HSE06 run on K3Sr2PdO6 (space group C2/m) finished: calculated band gap = 0.64 eV
r²SCAN+rVV10 run on Ag6NbCl12 (space group R-3) finished: calculated band gap = 0.00 eV
HSE06 run on thallium hexafluorogermanate (Tl2GeF6) (space group P-3m1) finished: calculated band gap = 6.02 eV
r2SCAN run on GdCoOs (space group Imma) finished: calculated band gap = 0.00 eV
r²SCAN+rVV10 run on Cs2GeOSeS (space group C2/m) finished: calculated band gap = 2.96 eV
r²SCAN+rVV10 run on KLuTe2 (space group P63/mmc) finished: calculated band gap = 1.62 eV
GW (G0W0 from r²SCAN) run on MgZn2S3 (space group Cmc21) finished: calculated band gap = 4.33 eV
HSE06 run on ZnScTe (space group R-3m) finished: calculated band gap = 0.00 eV
HSE06 run on K3MgIr2O9 (space group P63/mmc) finished: calculated band gap = 0.54 eV
HSE06 run on TlMnBr2Cl (space group P4/mmm) finished: calculated band gap = 4.26 eV
GW (G0W0 from r²SCAN) run on corundum-type Mg4Nb2O9 finished: calculated band gap = 6.09 eV
HSE06 run on RbCaBiI6 (space group P312) finished: calculated band gap = 3.57 eV
HSE06 run on Bi2NiOsO8 (space group P-1) finished: calculated band gap = 0.19 eV
r2SCAN run on YMnAl5 (space group P4/mmm) finished: calculated band gap = 0.00 eV
r2SCAN run on Y2ZnGa5 (space group I4mm) finished: calculated band gap = 0.00 eV
HSE06 run on BaSrMgSbAs (space group Cmc21) finished: calculated band gap = 1.62 eV
r²SCAN+rVV10 run on NbHTeS (space group R3m) finished: calculated band gap = 1.27 eV
HSE06 run on Ba2La2MgTi3O12 (space group P-3) finished: calculated band gap = 3.47 eV
HSE06 run on KIrH2Cl8 (space group P-1) finished: calculated band gap = 1.16 eV
HSE06 run on KCo2SbCl8 (space group R-3) finished: calculated band gap = 3.78 eV
r2SCAN run on La3Ir2Cu3 (space group Cmcm) finished: calculated band gap = 0.00 eV
HSE06 run on Bi(TeO3)I (space group P21/c) finished: calculated band gap = 3.30 eV
HSE06 run on MgCd3(CO3)4 (space group R-3) finished: calculated band gap = 5.02 eV
r²SCAN+rVV10 run on K5LiO2S (space group P4/mmm) finished: calculated band gap = 1.51 eV
HSE06 run on K2MgWO2(PO4)2 (space group P41212) finished: calculated band gap = 4.95 eV
HSE06 run on ZnIrNbO6 (space group P42nm) finished: calculated band gap = 1.40 eV
HSE06 run on KSb(NO3)F3 (space group Pbca) finished: calculated band gap = 4.75 eV
r2SCAN run on LiCu2VSe4 (space group P-42m) finished: calculated band gap = 0.89 eV
HSE06 run on BaLaCuTe3 (space group P21/m) finished: calculated band gap = 1.15 eV
HSE06 run on EuSbO2Br (space group Cmcm) finished: calculated band gap = 2.32 eV
r2SCAN run on Ca8Ag2Si (space group Cm) finished: calculated band gap = 0.00 eV
HSE06 run on AgF (space group P63/mcm) finished: calculated band gap = 1.67 eV [expt.: AgF (Fm-3m): band gap 2.8 eV]